First-principles data

V6IrSi (space group Pm-3) | r2SCAN | bulk modulus: 230 GPa
Sc₃SbTe₂ (space group R3̄m) | PBEsol | bulk modulus: 71 GPa
(HNO3)(XeF2) (space group Pnma) | r²SCAN+D4 | bulk modulus: 12 GPa
Ca₂Al₂Ge₃ (space group C2/m) | r2SCAN | bulk modulus: 53 GPa
Ba3CdCr4(PO4)8 (space group P1) | r²SCAN+U | bulk modulus: 57 GPa
Cu2HgSiSe3S (space group Pmn21) | r2SCAN | bulk modulus: 68 GPa
Cd₂Ta₂O₇ (space group Fd3̄m) | r²SCAN+rVV10 | bulk modulus: 178 GPa
CsBaPS₄ (space group Pnma) | r2SCAN | bulk modulus: 22 GPa